Calculated properties

Crystal & Space group & System & Theory & Remark & E_vac − E_VBM [eV] \\
\hline
InGaSe2 & P3m1 & atomically thin sheet, layer count 3 & PBE+D3(BJ) & doubtful & 5.10 \\